According to r2SCAN+rVV10, rhombohedral Ag3 Br8 Np1 (R-3m) has a total magnetic moment per atom of 0.17 Bohr magnetons per atom. At the DFT (r2SCAN) level, hexagonal Ca5 Pt3 (P63/mcm) shows an imaginary part of the interband dielectric function at 0.5 eV of 42, an imaginary part of the interband dielectric function at 0.75 eV of 42, an imaginary part of the interband dielectric function at 1 eV of 26, an imaginary part of the interband dielectric function at 1.25 eV of 28, an imaginary part of the interband dielectric function at 1.5 eV of 28 and an imaginary part of the interband dielectric function at 2 eV of 13. At the r2SCAN+rVV10 level, monoclinic Cl1 Cs5 F4 (C2/m) shows an E_form of -2.77 eV atom⁻¹. At the hybrid DFT (HSE06) level, cubic F6 Mg1 Pb1 Rb2 (Fm-3m) shows a theoretical E_g (direct) of 6.74 eV, a theoretical fundamental gap including spin–orbit effects of 5.83 eV and a theoretical spin-orbit-corrected direct band-gap energy of 6.11 eV. At the DFT (r2SCAN) level, orthorhombic Nb1 Pt3 Rh1 (Cmcm) shows a σ_abs/V for a small spherical nanoparticle in water at λ = 400–700 nm of 7.7 μm²/μm³ and a σ_abs/V for a small spherical nanoparticle in water at λ = 700–1350 nm of 3.3 μm²/μm³. According to DFT (r2SCAN), monoclinic F7 Na3 Yb1 (Cm) has a distance between the nearest ytterbium and fluorine atoms of 2.10 angstrom and a distance between the nearest sodium and fluorine atoms of 2.26 angstrom. According to DFT (r2SCAN), orthorhombic Co2 Ni1 Ti6 (Fmmm) has a saturation magnetization of 0.14 T and a spin polarization at E_F of 21 %. According to r2SCAN+rVV10, tetragonal Hg2 I4 Rb2 Sn1 (I4/mmm) has a ħω_p of 0.84 eV, a Fermi velocity v_F (rms) of 4.42 ×10⁵ m/s, a ρλ of 335 ×10⁻¹⁶ Ω m², an ω_p,min of 0.61 eV, a largest principal plasma frequency of 1.18 eV and a product of bulk resistivity and mean free path (ρ_0λ) along the optimal axis of 219 ×10⁻¹⁶ Ω m². According to DFT (r2SCAN), tetragonal Ca2 Pd1 Sn2 (P4/mbm) has an average net Bader charge per Ca atom of 1.35 e, an average net Bader charge per Pd atom of -0.89 e and an average net Bader charge per Sn atom of -0.90 e. According to DFT (r2SCAN), BaAg3Si (I4mm) has a V/N of 23.2 A^3/atom. According to hybrid DFT (HSE06), rhombohedral Te2 Tl1 Tm1 (R-3m) (remark: 4f levels left out) has a theoretical E_g (direct) of 2.06 eV, a theoretical fundamental gap including spin–orbit effects of 0.82 eV and a theoretical spin-orbit-corrected direct band-gap energy of 1.83 eV. According to DFT (r2SCAN), ErVO4 (I41/amd) has an average electron effective mass of 1.20 m_0. According to r2SCAN+rVV10, monoclinic Pt1 Rh1 Se4 (P2/m) has an average QTAIM atomic volume of Pt of 17.9 Å³, an average QTAIM atomic volume of Rh of 15.4 Å³ and an average QTAIM atomic volume of Se of 21.5 Å³. According to DFT (r2SCAN), tetragonal Ca1 Ga1 Sn2 (P4/mmm) has a magnitude of e²qQ/h at the Ga site of 16.4 MHz, a highest Ga NQR frequency of 8.20 MHz, a principal EFG component V_zz at the Sn site of 11.9 ×10²¹ V/m² and a Sn quadrupolar asymmetry parameter η_Q of 0.64. At the DFT (r2SCAN) level, monoclinic As1 Ca1 F5 (P21/c) shows an E_form of -3.02 eV atom⁻¹. At the r2SCAN+U shifted to the HSE06 gap level, tetragonal Co1 Fe1 Mg30 O32 (P4/mmm) shows a threshold energy for direct absorption of 1 per micrometer of 4.90 eV, a theoretical blueshift of the absorption onset from the bandgap of 1.65 eV, a threshold energy for direct absorption of 10 per micrometer of 5.32 eV, a direct optical absorption coefficient α at λ = 589 nm of 0.00 per μm and a maximum theoretical PV efficiency for a 0.5-micrometer-thick absorber (direct absorption only) of 0.0 %. At the DFT (r2SCAN) level, Sr2Ir3PdSb4 (P-4m2) shows a distance between the nearest iridium and antimony atoms of 2.61 angstrom, a distance between the nearest palladium and antimony atoms of 2.68 angstrom and a distance between the nearest strontium and iridium atoms of 3.48 angstrom. At the DFT (r2SCAN) level, tetragonal Ga5 Mn2 Ta1 (I4/mmm) shows an average net Bader charge per Ta atom of 0.72 e, an average net Bader charge per Mn atom of 0.29 e and an average net Bader charge per Ga atom of -0.26 e. At the DFT (r2SCAN) level, TlSr(CO3)2 (C2/c) shows a principal EFG component V_zz at the Tl site of -9.43 ×10²¹ V/m², a Tl quadrupolar asymmetry parameter η_Q of 0.38, a principal EFG component V_zz at the Sr site of -3.24 ×10²¹ V/m², a Sr quadrupolar asymmetry parameter η_Q of 0.20, a magnitude of e²qQ/h at the Sr site of 23.9 MHz and a highest Sr NQR frequency of 3.97 MHz. At the DFT (r2SCAN) level, tetragonal Mg1 Sc3 Zr2 (P4/mmm) shows an imaginary part of the interband dielectric function at 3 eV of 12 and an imaginary part of the interband dielectric function at 5 eV of 5.3. At the DFT (r2SCAN) level, orthorhombic Al1 Cu5 Zr6 (Immm) shows an average QTAIM atomic volume of Zr of 16.1 Å³, an average QTAIM atomic volume of Cu of 19.1 Å³ and an average QTAIM atomic volume of Al of 20.5 Å³. According to DFT (r2SCAN), LaPt3Si2 (C2/m) has an imaginary part of the interband dielectric function at 0.5 eV of 89, an imaginary part of the interband dielectric function at 0.75 eV of 65, an imaginary part of the interband dielectric function at 1 eV of 49, an imaginary part of the interband dielectric function at 1.25 eV of 33, an imaginary part of the interband dielectric function at 1.5 eV of 22 and an imaginary part of the interband dielectric function at 2 eV of 14. At the r2SCAN+rVV10 shifted to the HSE06 gap level, triclinic C14H16F2O2 (P-1) shows an index of refraction at 589 nm for light polarized 40° from the c-axis of 1.56, a refractive index at 589 nm for light polarized at 17° to a of 1.71 and an index of refraction at 589 nm for light polarized 55° from the c-axis of 1.79. According to DFT (r2SCAN), tetragonal F6 Hg2 Pd1 (P42/mnm) has a total magnetic moment per atom of 0.00 Bohr magnetons per atom. At the r2SCAN+rVV10 level, RbNaTe (P4/nmm) shows an ab-plane hole mass of 1.1 m_0 and a hole effective mass along the c axis of 23 m_0. At the DFT (r2SCAN) level, trigonal In1 La2 Pt4 Sn1 (P-3m1) shows a N(E_F) of 0.50 per eV per atom. At the DFT (r2SCAN) level, Y2Ni2Se (R-3m) shows a worst-axis resistivity scaling figure of merit ρ_0 × λ of 40.1 ×10⁻¹⁶ Ω m². At the r2SCAN+rVV10 level, rhombohedral Bi6 In12 Mg1 (R-3m) shows a spectral width of the hyperbolic regime of 0.00 eV and an average imaginary part of the interband relative permittivity (800–2500 nm) of 95. According to DFT (r2SCAN), tetragonal Ca1 La1 Sn6 (P4/mmm) has a density of states at the Fermi level with spin-orbit coupling of 0.47 per eV per atom. At the DFT (r2SCAN) level, cubic Al4 La1 Zr1 (F-43m) shows a first-neighbor distance r(Al–Al) of 2.76 angstrom, a distance between the nearest lanthanum and aluminum atoms of 3.25 angstrom and a distance between the nearest zirconium and aluminum atoms of 3.25 angstrom. According to hybrid DFT (HSE06), monoclinic Cl9 Cs3 Li1 V2 (C2/m) has a maximum absolute local magnetic moment on V (atomic-sphere integration) of 2.38 μB. At the DFT (r2SCAN) level, tetragonal Ga1 La2 Pt3 Zn4 (P-4m2) shows an imaginary part of the interband dielectric function at 3 eV of 12 and an imaginary part of the interband dielectric function at 5 eV of 6.0.